DFT results

Compound, Symmetry, Method, Result
Ag4SbS4, Cmcm, r²SCAN, NN Sb–S separation 2.46 angstrom; NN Ag–S separation 2.54 angstrom
Al3Zn, Pm-3m, r²SCAN, NN Zn–Al separation 2.81 angstrom
Na2LiBN2, C2/m, r²SCAN, NN B–N separation 1.34 angstrom; NN Li–N separation 2.16 angstrom; NN Na–N separation 2.39 angstrom
MoTa2Ba3O9, P-3m1, r2SCAN+U, NN Ta–O separation 1.97 angstrom; NN Mo–O separation 2.13 angstrom; NN Ba–O separation 2.89 angstrom
ZnIn5, P-6m2, r²SCAN, NN Zn–In separation 2.93 angstrom; closest In–In contact distance 3.31 angstrom
WFr2F7, C2/c, r2SCAN+U, NN W–F separation 1.92 angstrom; NN Fr–F separation 2.96 angstrom
Nb5Pd4Au, P4/mmm, r²SCAN, closest Au–Au contact distance 2.81 angstrom; closest Nb–Nb contact distance 2.81 angstrom; closest Pd–Pd contact distance 2.81 angstrom
Ga2Au3Y, C2/m, r²SCAN, NN Au–Ga separation 2.48 angstrom; NN Y–Au separation 3.04 angstrom; NN Y–Ga separation 3.17 angstrom